Computed values

TiZrBa2O6 (space group P4mm, #99) by RPBE (remark: doubtful: it includes the strain energy of another functional's geometry) → ΔE relative to P4/mmm -21.44 meV/atom
MgZnO2 (space group P-3m1) by PBEsol+U+D4 → volume per atom 9.4 A^3/atom
matlockite-type SrFBr by r²SCAN → volume per atom 22.0 A^3/atom
Si2N2O (space group Cmc2_1, #36), uniaxially strained by +1% along [001] by GGA-PBE → static k value 6.2 [experiment: unstrained Si2N2O (orthorhombic, Cmc21): static permittivity = 6.1 (ceramic, sintered with Li2O additive)]